First-principles data

[PBEsol ΔSCF on r2SCAN+rVV10 geometries] bare (010) face of beta-Ga2O3, N atom (in C4H12NSi; bonded to 2 C and Si, and to Ga of the surface) of reacted SiMe2(NMe2)2 (split into C4H12NSi (on Ga and O) and C2H6N (on Ga)), coverage 0.73 × 10¹⁴ cm⁻² (remark: its lab check passed, but had no case like this; the surface is metastable, as it has a lower form; other products may be lower): E_B(N 1s) (adsorbate-free surface E_vac = 0, calibrated to one experimental line) = 405.52 eV